{"formula": "WSi2", "case": "[1-10] step on the (110) surface, C11b structure, unreconstructed, one layer high, from the vicinal (3 3 -2) surface with terraces 11.7 Å wide, third lowest-energy edge termination in PBEsol at midway chemical potentials, whose least coordinated atom is W with 5 neighbours, with 1 fewer Si atom per period than the crystal and its terraces would have", "xc": "LDA on rescaled PBEsol geometries", "remark": "the same calculation in r2SCAN+rVV10 missed its lab check; the unreconstructed terrace may be unstable against steps", "step formation energy per period (chemical potentials midway between the pure elements' limits) [meV]": 1877, "step formation energy per length (chemical potentials midway between the pure elements' limits) [meV/Å]": 415.6, "step formation energy per period (W-rich, at pure W's chemical potential) [meV]": 1553, "step formation energy per period (Si-rich, at pure Si's chemical potential) [meV]": 2201}
{"formula": "Cu", "sg": "Fm-3m", "case": "step along [001] on the (110) surface, unreconstructed, one layer high, from the vicinal (430) surface with terraces 8.8 Å wide", "xc": "LDA on rescaled PBEsol geometries", "remark": "the same calculation in r2SCAN+rVV10 missed its lab check", "step formation energy per period [meV]": 171, "step formation energy per length [meV/Å]": 48.6}
{"formula": "RuAl", "sg": "Pm-3m, cubic", "case": "[1-11] step on the (110) surface, one atomic layer in height, derived from (4 3 -1) without reconstruction, steps separated by terraces of width 8.5 Å", "xc": "RPBE on rescaled PBEsol geometries", "remark": "the same calculation in r2SCAN+rVV10 missed its lab check", "step formation energy per period [meV]": 728, "step formation energy per length [meV/Å]": 139.2}
{"formula": "NiAl", "sg": "Pm-3m, cubic", "case": "step running parallel to [010] on Al-terminated (100) terraces, one-layer step without reconstruction, taken from a (401) vicinal with 11.4 Å terraces, most stable PBEsol edge at the centre of the chemical potential window, lowest coordination at Al (CN 8), 0.5 fewer Al per period along the step than bulk and terraces account for", "xc": "GGA-PBEsol", "remark": "the same calculation in r2SCAN+rVV10 missed its lab check", "step formation energy per period (chemical potentials midway between the pure elements' limits) [meV]": 23, "step formation energy per length (chemical potentials midway between the pure elements' limits) [meV/Å]": 8.1, "step formation energy per period (Ni-rich, at pure Ni's chemical potential) [meV]": -317, "step formation energy per period (Al-rich, at pure Al's chemical potential) [meV]": 363}